compound, symmetry, functional, plasma frequency [eV], rms Fermi velocity [×10⁵ m/s], resistivity times mean free path [×10⁻¹⁶ Ω m²], lowest plasma frequency [eV], highest plasma frequency [eV], resistivity times mean free path along best axis [×10⁻¹⁶ Ω m²]
AgCu6, Immm, DFT (r2SCAN), 8.46, 10.9, 7.66, 8.27, 8.73, 7.33
AgLa2Ni4Si3, P-4m2, DFT (r2SCAN), 3.99, 3.87, 13.0, 2.76, 4.48, 10.4
Au2BaLa, Pmn21, DFT (r2SCAN), 2.82, 3.29, 22.8, 2.53, 3.11, 19.7
CuPZn, P3m1, DFT (r2SCAN), 3.90, 7.27, 23.6, 2.96, 4.30, 19.6
Ir7NiRh4, P-1, DFT (r2SCAN), 4.76, 3.22, 7.96, 4.03, 5.45, 6.47
Sc6Au5Zn, Cmmm, DFT (r2SCAN), 3.56, 3.90, 16.3, 3.17, 4.14, 13.1
Ag6Sr2Zn, P-3m1, DFT (r2SCAN), 3.90, 6.15, 23.3, 3.89, 3.93, 20.6
La2PtAg, P4/mmm, DFT (r2SCAN), 4.91, 4.89, 10.7, 4.90, 4.94, 10.6